First-principles data

crystal	space group	system	theory	remark	surface energy [J/m²]
orthorhombic CV3	Pmmn	(100) slab, 4.1 Å slab	HSE06 hybrid DFT	doubtful: it includes the strain energy of another functional's geometry	2.56
tetragonal AgZr5	P4/mmm	(101) slab, 9.2 Å slab	r2SCAN meta-GGA	-	1.78
tetragonal PdTa	P4/nmm	(100) slab, 9.8 Å slab	HSE06 hybrid DFT	doubtful: it includes the strain energy of another functional's geometry	2.78
tetragonal FeScSi	I4/mmm	(100) slab, 7.7 Å slab	DFT (PBEsol)	-	2.33